Simulation summary

AgIn₂Mg₉ [P4/mmm], Sn substitutional on In (Sn_In), on 1 of 8 sublattice sites / DFT-HSE06 / substitution energy E_sub -0.20 eV
CGaMnMo [P3̄m1], Sn substitutional on Ga (Sn_Ga), on 1 of 8 sublattice sites / DFT-PBEsol / substitution energy E_sub 0.63 eV
Al₅HfNi [P4/mmm], Ti substitutional on Hf (Ti_Hf), on 1 of 4 sublattice sites / DFT-HSE06 (remark: doubtful: it includes the strain energy of another functional's geometry) / substitution energy E_sub 0.11 eV
HKO [P2₁/c], Cs substitutional on K (Cs_K), on 1 of 24 sublattice sites / r²SCAN+D3(BJ) / substitution energy E_sub 0.39 eV